Simulation summary

gaseous Sn(NMe2)4, name: tetrakis(dimethylamido)tin (TDMASn) | binary-encounter-Bethe (BEB) theory on G0W0 levels//ωB97X-D3(BJ) (remark: not checked against measurements) | electron ionization (EI) cross-section peak energy: 72 eV
gaseous ZnCl(OiPr), name: chloro(isopropoxo)zinc | binary-encounter-Bethe (BEB) theory on G0W0 levels//ωB97X-D3(BJ) (remark: not checked against measurements) | electron ionization (EI) cross-section peak energy: 81 eV